Calculated properties

crystal & system & method & remark & energy of reaction for ligand uptake [eV] \\
\hline
amorphous HfO$_2$ surface with an F coverage of 6.7 nm⁻² & reaction Hf(NMe2)3* + F* + Ga(NMe2)3(g) → Hf(NMe2)4* + GaF(NMe2)2(g) at a top Hf atom (originally bonded to 5 F and 1 O), 1.19 nm² surface cell & RPBE//r2SCAN+rVV10 & not checked against measurements; a state may be metastable; one patch of a glass that a learned potential made; the surface is metastable, as it has a lower form & 1.18 \\
amorphous Al$_2$O$_3$ surface with an F coverage of 7.2 nm⁻² & reaction Al(py)* + pyridine(g) → Al(py)2* (py = pyridine) at a top Al atom (originally bonded to 2 O and 2 F), 1.11 nm² surface cell & RPBE//r2SCAN+rVV10 & not checked against measurements; a state may be metastable; crowded by its periodic images; one patch of a glass that a learned potential made; the surface is metastable, as it has a lower form & 0.21 \\
β-ZrF$_4$ (100) facet & reaction Zr(PMe3)* + PMe3(g) → Zr(PMe3)2* at a top Zr atom (originally bonded to 6 F), 1.54 nm² surface cell & HSE06-D3(BJ)//r2SCAN+rVV10 & not checked against measurements; a state may be metastable & -0.40 \\
clean (010) facet of β-Ga$_2$O$_3$ & reaction Ga(Me2amd)2* + H(Me2amd)(g) → Ga(Me2amd)3* + H* (on O) (Me2amd = N,N'-dimethylacetamidinate) at a top Ga atom (originally bonded to 3 O), 1.37 nm² surface cell & ωB97M-V//r2SCAN+rVV10 & not checked against measurements; a state may be metastable; crowded by its periodic images; the surface is metastable, as it has a lower form & -1.57 \\